1. orthorhombic MnSnVO6 in Pbcn: r²SCAN+U+rVV10 (remark: the magnetic order is undecided) maximum local moment m_max 4.03 μ_B, ferromagnetic stabilization energy relative to the lowest competing magnetic order 0.0 meV per magnetic atom
2. tetragonal NiPd in P4/nmm: r2SCAN bulk modulus 195 GPa
3. trigonal Y2Ge2N4Se in P-3: r²SCAN+rVV10 ρ_calc 5.27 g/cm^3, cohesive energy of the solid 5.44 eV per atom
4. triclinic RuNbO5 in P-1: HSE06+D3 maximum local moment m_max 1.32 μ_B, saturation magnetic polarisation J_s 0.00 T, ferromagnetic stabilization energy relative to the lowest competing magnetic order -243 meV per magnetic atom